Simulation summary

With optB86b-vdW, we obtain for few-layer GaS (N = 5) with layer sequence AbbA–CaaC–AbbA–CaaC–AbbA (bottom-up stacking notation, uppercase anions) (remark: not checked against measurements; this method probably binds layers somewhat too strongly) a layer-layer binding energy per vdW interface of 19.28 meV/Å^2. Calculations on an AbA CaC AbA CaC AbA BcB-stacked 6-layer WS₂ (bottom-up stacking notation, uppercase anions) with r²SCAN+rVV10 (remark: not checked against measurements) yield a layer-layer binding energy per vdW interface of 22.39 meV/Å^2. With LDA, we obtain for a bilayer of GaSe-type Ga2SSe (S-Ga-Ga-Se from the bottom) on SnS2 sliding from AbC AccA to AbC BaaB stacking (stacking listed bottom to top, anions in uppercase, layers strained to a common in-plane lattice constant) (remark: not checked against measurements; the LDA lacks long-range dispersion) an interlayer binding energy (in AbC AccA stacking) of 9.50 meV/Å².